According to r2SCAN+U, triclinic Rb₂Np₃IrO₁₂ in P1 has a field gradient Vzz (Ir) of -22.6 ×10²¹ V/m², a field gradient's asymmetry (Ir) of 0.44, a quadrupole coupling size (Ir) of 446 MHz and a highest NQR line (Ir) of 230 MHz.
According to DFT (r2SCAN), monoclinic BiOsSe in P2₁/c has a field gradient Vzz (Os) of -9.64 ×10²¹ V/m² and a field gradient's asymmetry (Os) of 0.31.
According to DFT (r2SCAN), tetragonal HfRhPtAl in I4̄m2 has a field gradient Vzz (Pt) of -5.94 ×10²¹ V/m² and a field gradient's asymmetry (Pt) of 0.00.
According to DFT (r2SCAN), DyAuGe in P63mc has a field gradient Vzz (Au) of 18.3 ×10²¹ V/m², a field gradient's asymmetry (Au) of 0.00, a quadrupole coupling size (Au) of 242 MHz and a highest NQR line (Au) of 121 MHz.
According to DFT (r2SCAN), rhombohedral Ba₃Sr₃NbO₈ in R3̄m has a field gradient Vzz (Ba) of -18.3 ×10²¹ V/m², a field gradient's asymmetry (Ba) of 0.71, a quadrupole coupling size (Ba) of 104 MHz, a highest NQR line (Ba) of 56.5 MHz, a field gradient Vzz (Sr) of 9.50 ×10²¹ V/m² and a field gradient's asymmetry (Sr) of 0.13.
At the DFT (r2SCAN) level, cubic ThOs₄P₁₂ in Im3̄ shows a field gradient Vzz (Os) of 9.43 ×10²¹ V/m², a field gradient's asymmetry (Os) of 0.00, a quadrupole coupling size (Os) of 196 MHz and a highest NQR line (Os) of 98.1 MHz.
According to DFT (r2SCAN), α-IrSn₄ has a field gradient Vzz (Ir) of 4.16 ×10²¹ V/m², a field gradient's asymmetry (Ir) of 0.50, a quadrupole coupling size (Ir) of 82.1 MHz and a highest NQR line (Ir) of 42.7 MHz.
According to r2SCAN+rVV10, PdAuBi4 in I4/mcm has a field gradient Vzz (Au) of -2.76 ×10²¹ V/m² and a field gradient's asymmetry (Au) of 0.00.
At the DFT (r2SCAN) level, tetragonal SrLaPt₂ in P4/mmm shows a field gradient Vzz (Pt) of -5.03 ×10²¹ V/m².
At the DFT (r2SCAN) level, MnAuAl in P63/mmc shows a field gradient Vzz (Au) of 19.8 ×10²¹ V/m² and a field gradient's asymmetry (Au) of 0.18.
According to DFT (r2SCAN), monoclinic Ca₄NiPt in C2/c has a field gradient Vzz (Pt) of 9.72 ×10²¹ V/m² and a field gradient's asymmetry (Pt) of 0.55.
At the DFT (r2SCAN) level, monoclinic LaYSc₃ in C2/m shows a field gradient Vzz (La) of -8.33 ×10²¹ V/m², a field gradient's asymmetry (La) of 0.36, a quadrupole coupling size (La) of 41.5 MHz, a highest NQR line (La) of 8.77 MHz, a field gradient Vzz (Y) of -3.05 ×10²¹ V/m² and a field gradient's asymmetry (Y) of 0.41.
According to DFT (r2SCAN), rhombohedral Ba₂Au₆ZnAl in R3̄m has a field gradient Vzz (Au) of -21.4 ×10²¹ V/m² and a field gradient's asymmetry (Au) of 0.33.
At the DFT (r2SCAN) level, orthorhombic Nb₄AuIn in Cmmm shows a field gradient Vzz (Au) of 25.1 ×10²¹ V/m², a field gradient's asymmetry (Au) of 0.82, a quadrupole coupling size (Au) of 333 MHz and a highest NQR line (Au) of 184 MHz.
According to DFT (r2SCAN), tetragonal PtAg₄Au in P4/mmm has a field gradient Vzz (Pt) of 2.97 ×10²¹ V/m², a field gradient's asymmetry (Pt) of 0.00, a field gradient Vzz (Au) of 6.12 ×10²¹ V/m², a field gradient's asymmetry (Au) of 0.00, a quadrupole coupling size (Au) of 81.0 MHz and a highest NQR line (Au) of 40.5 MHz.
According to r2SCAN+rVV10, orthorhombic BaPtBiSb in Cmcm has a field gradient Vzz (Pt) of -6.28 ×10²¹ V/m² and a field gradient's asymmetry (Pt) of 0.76.
At the DFT (r2SCAN) level, hexagonal ScAu₂Al in P6₃/mmc shows a field gradient Vzz (Au) of -0.72 ×10²¹ V/m² and a field gradient's asymmetry (Au) of 0.00.
According to DFT (r2SCAN), NiPtGe2 in Pmc21 has a field gradient Vzz (Pt) of 7.45 ×10²¹ V/m² and a field gradient's asymmetry (Pt) of 0.72.
At the DFT (r2SCAN) level, SrPtAl4 in Cmcm shows a field gradient Vzz (Pt) of 5.59 ×10²¹ V/m² and a field gradient's asymmetry (Pt) of 0.82.
According to DFT (r2SCAN), tetragonal CsK₂IrO₄ in I4/mmm has a field gradient Vzz (Ir) of 26.2 ×10²¹ V/m², a field gradient's asymmetry (Ir) of 0.00, a quadrupole coupling size (Ir) of 517 MHz and a highest NQR line (Ir) of 258 MHz.
At the DFT (r2SCAN) level, Nb2AuAl3 in P63/mmc shows a field gradient Vzz (Au) of 4.21 ×10²¹ V/m² and a field gradient's asymmetry (Au) of 0.00.
According to DFT (r2SCAN), tetragonal SrPdPtAl₂ in P4/nmm has a field gradient Vzz (Pt) of -5.29 ×10²¹ V/m² and a field gradient's asymmetry (Pt) of 0.00.
At the r2SCAN+rVV10 level, Ca2IrGa in R3m shows a field gradient Vzz (Ir) of 14.6 ×10²¹ V/m², a field gradient's asymmetry (Ir) of 0.00, a quadrupole coupling size (Ir) of 289 MHz and a highest NQR line (Ir) of 144 MHz.
According to DFT (r2SCAN), tetragonal CaPt₄In₆ in I4̄2m has a field gradient Vzz (Pt) of 12.9 ×10²¹ V/m² and a field gradient's asymmetry (Pt) of 0.60.
According to DFT (r2SCAN), Sr3Au2Ga9 in Immm has a field gradient Vzz (Au) of -8.37 ×10²¹ V/m², a field gradient's asymmetry (Au) of 0.69, a quadrupole coupling size (Au) of 111 MHz and a highest NQR line (Au) of 59.5 MHz.
According to DFT (r2SCAN), Ir2Zn3 in C2/m has a field gradient Vzz (Ir) of -11.5 ×10²¹ V/m², a field gradient's asymmetry (Ir) of 0.57, a quadrupole coupling size (Ir) of 226 MHz and a highest NQR line (Ir) of 119 MHz.
According to DFT (r2SCAN), triclinic Ni₇Pt₂Cu in P1̄ has a field gradient Vzz (Pt) of -1.96 ×10²¹ V/m² and a field gradient's asymmetry (Pt) of 0.94.
At the DFT (r2SCAN) level, tetragonal Ta₂MoAu in P4/mmm shows a field gradient Vzz (Au) of -13.1 ×10²¹ V/m², a field gradient's asymmetry (Au) of 0.00, a quadrupole coupling size (Au) of 173 MHz and a highest NQR line (Au) of 86.6 MHz.
According to DFT (r2SCAN), Cu3AuZn3 in P-1 has a field gradient Vzz (Au) of 3.06 ×10²¹ V/m², a field gradient's asymmetry (Au) of 0.85, a quadrupole coupling size (Au) of 40.5 MHz and a highest NQR line (Au) of 22.6 MHz.
At the DFT (r2SCAN) level, monoclinic PtAu₂Zn₈ in C2/m shows a field gradient Vzz (Pt) of -7.84 ×10²¹ V/m², a field gradient's asymmetry (Pt) of 0.83, a field gradient Vzz (Au) of 20.7 ×10²¹ V/m², a field gradient's asymmetry (Au) of 0.27, a quadrupole coupling size (Au) of 274 MHz and a highest NQR line (Au) of 139 MHz.
According to r2SCAN+U, monoclinic HgCrNpO₆ in C2/c has a field gradient Vzz (Hg) of -45.7 ×10²¹ V/m², a field gradient's asymmetry (Hg) of 0.22, a quadrupole coupling size (Hg) of 428 MHz and a highest NQR line (Hg) of 216 MHz.
At the DFT (r2SCAN) level, Sc6AuBi2 in P-62m shows a field gradient Vzz (Au) of 8.50 ×10²¹ V/m², a field gradient's asymmetry (Au) of 0.00, a quadrupole coupling size (Au) of 112 MHz, a highest NQR line (Au) of 56.2 MHz and a field gradient Vzz (Bi) of 0.72 ×10²¹ V/m².